crystal	symmetry	system	method	remark	result
MoAl	Cmcm	-	PBEsol+DMFT	-	highest long-lived on-site d-electron moment in the paramagnetic (PM) phase 0.187 Bohr magnetons; largest instantaneous d-shell magnetic moment 1.782 Bohr magnetons; QP mass enhancement 1.162
B2 TiRu	Pm-3m	shear strain of +6.75% between the [001] and [110] directions	vdW-DF2	without LO-TO splitting	top zone-centre optical mode 220 1/cm
Ag3Ga	Pm-3m	-	HSE06	doubtful: the k-mesh, or the interpolation on it, may be too coarse	N(E) within ~0.2 eV of EF 0.267 states/eV per atom; average electron speed at the Fermi level 12.77 10⁵ m/s
Mg4Mn4SiGe3	I4mm	-	SevenNet-0 (machine-learned potential)	-	bulk modulus K 53 GPa
CaLaAsTe	R3m	-	TASK	-	mh* (harmonic average over directions) 0.839 m_0
Cd2Mg2S3Se	Pmm2	-	r²SCAN	-	longest Se–X distance (X = first-shell neighbor) 2.633 Å
CaI2	P-62m	-	HSE06	-	calculated smallest direct gap 4.017 eV
Ba3La	P-6m2	-	PBEsol	-	formation energy per atom 0.1 eV per atom
CdHgZn2Te4	I-4	-	GW (G₀W₀@PBEsol)	-	calculated smallest direct gap 1.186 eV
Sr2TlTaO6	C2/m	-	PBEsol	-	theoretical density 7.812 g/cc; average nearest-neighbor distance ⟨dNN⟩ 2.109 Å; a-axis lattice constant 10.01 Å; b 5.804 Å; unit-cell parameter c 5.861 Å; β (conventional cell) 124.9 deg
LiAgGa2Te4	I-4	-	PET-OMat-S (machine-learned potential)	-	volume per atom 31 Å³ per atom
TaWNi	Ima2	-	r²SCAN	-	theoretical density 15.95 g/cc; average nearest-neighbor distance ⟨dNN⟩ 2.509 Å; a-axis lattice constant 4.756 Å; b 6.091 Å; unit-cell parameter c 6.088 Å; average distance from W to its 15 nearest neighbors 2.932 Å